Simulation summary

At the PBE0-D3(BJ) level, the gas-phase reaction HfCl3(OEt) → HfCl3(OH) + C2H4 (remark: not checked against measurements) shows a reaction enthalpy at 298 K of 84.3 kJ/mol and a reaction entropy at 298 K and 1 bar of 156 J/(mol K). According to r2SCAN meta-GGA, a Zn atom (bonded to 5 O; 3.84 Å from the defect) at an O vacancy holding one H (charge +1; as H on metal; the missing O was bonded to 1 In, 1 Ga and 1 Zn; nearest metals Ga at 1.8 Å, Zn at 1.9 Å, In at 2.2 Å, In at 3.5 Å and Ga at 3.5 Å) in amorphous In-Ga-Zn-O (In:Ga:Zn = 2:1:2) (remark: such values missed their lab check; a learned potential made the glass) has a quadrupole coupling C_Q of ⁶⁷Zn of 6.4 MHz and a field-gradient asymmetry η of 0.70.